{"formula": "low-density amorphous structure of InGaZnO4 at 4.75 grams per cubic centimetre", "case": "O atom (bonded to 2 In, 1 Ga and 1 Zn; 3.25 Å from the defect) at an O vacancy (charge +2; the missing O was bonded to 2 In and 1 Ga; nearest metals Ga at 2.0 Å, In at 2.4 Å, Zn at 2.8 Å, Ga at 2.8 Å and In at 2.8 Å)", "xc": "LAK on r²SCAN geometries", "remark": "such values missed their lab check; a learned potential made the glass; includes a lasting rearrangement of the glass", "electric quadrupole coupling constant C_Q of the O-17 nucleus [MHz]": 4.18}
{"formula": "a-SiO2 with CH3 bonded to surface Si at 4.1 groups/nm²", "case": "N atom (in a molecule with no bond to the surface; bonded to 2 C and Sn; one of 4 alike) of intact adsorbed Sn(NMe2)4, 0.69 nm⁻² coverage", "xc": "r²SCAN on r²SCAN+rVV10 geometries", "remark": "one small patch, and a learned potential made the glass", "atoms-in-molecules (AIM) charge on N in the ground state [e]": -1.28, "net Bader charge of the core-ionized nitrogen atom, core-hole charge included [e]": -1.19, "change in adsorbate Bader electron population from the ground state to the core-hole state (overestimates electron transfer)": 0.05, "range of initial-state N 1s core-level shifts among like atoms (max − min) [eV]": 0.13}